| Compound | Symmetry | System | Method | Result |
|---|---|---|---|---|
| AlGa3In2N6 | No. 8 | +1.5% biaxial strain in the (100) plane, other dimensions held | MACE-MPA-0 (machine-learned potential) | energy relative to the unstrained cell 6.078 meV/atom; mean in-plane stress, positive in tension 4.802 GPa |
| Al2Ga2SbAs3 | No. 8 | +0.75% biaxial strain in the (010) plane | GFN1-xTB (tight binding) | energy relative to the unstrained cell 0.943 meV/atom; mean in-plane stress, positive in tension 0.840 GPa |
| Nb2Zr2HfN5 | No. 71 | +3% biaxial strain in the (001) plane | PET-OMat-S (machine-learned potential) | energy relative to the unstrained cell 26.79 meV/atom; mean in-plane stress, positive in tension 12.17 GPa |
| GaAlCu2O4 | No. 164 | -2% biaxial strain in the (0001) plane | PBE | energy relative to the unstrained cell 9.539 meV/atom |
| C15 V2Ta | No. 227 | +0.75% uniaxial strain along [001] | PBE | energy relative to the unstrained cell 0.286 meV/atom; uniaxial stress, positive in tension 0.939 GPa |
| Sc7Cl10 | No. 12 | -1.5% biaxial strain in the (001) plane, other dimensions held | SevenNet-l3i5 (machine-learned potential) | energy relative to the unstrained cell 1.729 meV/atom; mean in-plane stress, positive in tension -0.718 GPa |
| Al2CdSc4Mg | No. 166 | -2% biaxial strain in the (10-10) plane | PET-OMat-S (machine-learned potential) | energy relative to the unstrained cell 7.281 meV/atom; mean in-plane stress, positive in tension -2.863 GPa |
| Cu2CsCl3 | No. 63 | +4.5% biaxial strain in the (001) plane | r²SCAN | energy relative to the unstrained cell 3.980 meV/atom; mean in-plane stress, positive in tension 0.641 GPa |
| TiZrPb2O6 | No. 87 | -1.6% biaxial strain in the (001) plane | PET-OMat-S (machine-learned potential) | energy relative to the unstrained cell 5.725 meV/atom; mean in-plane stress, positive in tension -4.326 GPa |
| MoVLa2N4 | No. 187 | +2% biaxial strain in the (0001) plane | PET-MAD-S 1.6 (machine-learned potential) | energy relative to the unstrained cell 9.353 meV/atom; mean in-plane stress, positive in tension 5.718 GPa |
| Ga2CaSrH2F8 | No. 139 | +2% biaxial strain in the (100) plane, other dimensions held | PET-OMat-S (machine-learned potential) | energy relative to the unstrained cell 5.566 meV/atom; mean in-plane stress, positive in tension 2.981 GPa |
| MoSe2 | - | 2D sheet, +2% uniaxial strain in its plane, at right angles to a shortest lattice vector | PBEsol | energy relative to the unstrained cell 3.921 meV/atom; uniaxial stress, positive in tension 2.138 N/m |